GaP, zinc–vacancy pair moving on the gallium sublattice, path: the lowest for long-range travel, charge -4 / r2SCAN meta-GGA (remark: the pair may not be bound; not checked against measurements) / Em 2.03 eV
TiSi2 (Cmcm), interstitial manganese diffusion, a < c < b / RPBE on r²SCAN geometries (remark: not checked against measurements) / Em in the (010) plane 3.56 eV / upper bound on the 3D migration barrier 3.96 eV / dissolution energy of Mn at the rate-limiting saddle point (reference: bulk manganese) 4.15 eV
Ti3SiC2 (P63/mmc), manganese diffusion by exchange with a vacancy, substitutional on the Si site, paired with V_Si / PBEsol on r²SCAN geometries (remark: not checked against measurements; activation energies built on it missed their lab check) / Em in the (001) plane 0.87 eV / peak energy of the highest impurity–vacancy exchange step, measured from the most strongly bound impurity–vacancy pair 0.59 eV
diffusion of the pair of substitutional W and a vacancy on Ni sites along the (110) twin boundary in MnP-type NiSi / r2SCAN meta-GGA (remark: not checked against measurements) / diffusion barrier along [001] 2.36 eV / diffusion barrier along [1-10] 2.36 eV / minimum migration barrier over directions, relative to the bulk value 0.16 eV / migration barrier in the easiest direction minus the bulk's, plus the segregation energy -0.83 eV